Calculated properties

Q: What does optB88-vdW//rev-vdW-DF2 give for CCHCCO* dissociation into CCHC* and CO* on Ru(10-11) (remark: the same calculation in rev-vdW-DF2 missed its lab check)?
A: The reaction barrier measured from the adsorbed reactant is 0.39 eV.

Q: What does DFT (r2SCAN) give for an In atom (bonded to 6 O; 3.50 Å from the defect) at interstitial H (charge -1; as a hydroxyl; nearest metals Zn at 2.4 Å, Zn at 2.4 Å, Zn at 2.5 Å, Ga at 2.8 Å and In at 3.0 Å) in amorphous In-Ga-Zn oxide (In:Ga:Zn = 1:1:2) (remark: such values missed their lab check, which had only other elements; a learned potential made the glass; it may ionize in a larger cell; metals trap two of the electrons, and in HSE06 such forms are almost never as stable as charge +1)?
A: The C_Q(¹¹⁵In) is 253 MHz and the η_Q is 0.65.

Q: What does ωB97M-V//ωB97X-D3(BJ) give for the gas-phase dissociation MoOCl(OMe)⁺ → MoCl(OMe)⁺ + O (remark: not checked against measurements)?
A: The D(0 K) is 5.76 eV.

Q: What does rev-vdW-DF2//r2SCAN+rVV10 give for the reaction Si3H8(g) + H* → SiH3* + Si2H6(g) (exchange with a surface group; the molecule's Si atom gives one of its own H atoms to the leaving group, and takes the surface's) at a surface Si atom on Si(001)-(2×1):H at an in-plane strain of −1.5% (2.29 nm² cell) (remark: not checked against measurements; a higher saddle may lie on the way)?
A: The activation energy from the adsorbed state is 1.78 eV, the transition state energy with respect to the isolated reactants is 1.35 eV, the reverse activation energy from the adsorbed products is 1.92 eV and the max(E_j − E_i) over all states i and later states j of the reaction path, including the desorbed state is 1.78 eV.

Q: What does LDA on rescaled PBEsol geometries give for elemental tantalum(110) surface in Im-3m (unreconstructed) (remark: not checked against measurements)?
A: The surface energy is 2.6 J/m^2.
Measurements on Ta (Im-3m) find a mean surface energy of 2.5 J/m² (solid-vapor, at the melting point).

Q: What does scalar-relativistic CCSD(T) give for an isolated neutral Mg–Rh atom pair (lowest electronic state found, head-on collision, by centre-of-mass energy) (remark: not checked against measurements)?
A: The internuclear separation at closest approach for E = 1 eV is 1.813 angstrom, the internuclear separation at closest approach for E = 3 eV is 1.691 angstrom, the internuclear separation at closest approach for E = 10 eV is 1.478 angstrom, the internuclear separation at closest approach for E = 30 eV is 1.238 angstrom, the internuclear separation at closest approach for E = 100 eV is 0.977 angstrom and the internuclear separation at closest approach for E = 300 eV is 0.736 angstrom.

Task: estimate the ωB97X-D3(BJ) result for gaseous AsOF3⁻ (doublet, anion of: trifluorooxoarsenic).
Answer: d(As–O) 1.629 angstrom, shortest As–F bond length (central atom to ligand) 1.758 angstrom, longest As–F distance from the central atom to a ligand 1.858 angstrom, minimum F-As-F angle 89 degrees, maximum F–As–F valence angle 145 degrees and minimum F-As-O angle 107 degrees

Task: estimate the r2SCAN+rVV10 result for wurtzite-type Al0.75Sc0.25N with gallium substituted on 16.7% of the cation sites ((0001) film at -1% biaxial strain, one quasi-random Al28Sc12Ga8N48 cell, uniform polarization reversal through the layered hexagonal structure) (remark: not checked against measurements).
Answer: ferroelectric switching energy barrier 404.2 meV per formula unit and ΔE between final and initial polarization states, E_final − E_initial, with dopants kept on their original sites 4.8 meV per formula unit

Q: What does r2SCAN+rVV10//rev-vdW-DF2 give for SiF adlayer on the Ir(111) surface (1.03 nm² cell) (remark: the surface itself rearranges; at best metastable in rev-vdW-DF2; a forced packing, past saturation)?
A: The coverage-dependent average formation energy per adsorbate, θ = 15.5 nm⁻², relative to HF, SiH4 and H2 in the gas phase is -1.98 eV.

Q: What does DD-PBE0 on HSE06 geometries give for a C dopant on a Si site next to a F dopant on an O site in α-quartz silicon(IV) oxide in P3221 (charge 0, spin 1/2, about C1 symmetry, nucleus: F with 1 Si at 1.58 Å, part of the defect, 2.85 Å from the atom with the most spin)?
A: The isotropic ¹⁹F hyperfine coupling constant is 15.1 MHz, the ¹⁹F dipolar hyperfine coupling T (A∥ = A_iso + 2T) is 2.26 MHz and the atomic spin population (Voronoi partitioning) is 0.002 electrons.

Task: estimate the ωB97M-V//ωB97X-D3(BJ) result for gaseous SnCl2(SMe) (name: dichloro(methanethiolato)tin) (remark: not checked against measurements).
Answer: adiabatic ionisation potential (AIP) 7.86 eV

Task: estimate the LAK on r2SCAN geometries result for an O atom (bonded to 1 In and 2 Ga; 2.64 Å from the defect) at interstitial H (charge -1; as H on metal; nearest metals Zn at 1.6 Å, Zn at 1.7 Å, Ga at 2.5 Å, Ga at 2.8 Å and In at 3.5 Å) in InGaZnO4 in the amorphous state (remark: such values missed their lab check; a learned potential made the glass; usually not the lowest form at this charge; includes a lasting rearrangement of the glass).
Answer: C_Q(¹⁷O) 5.33 MHz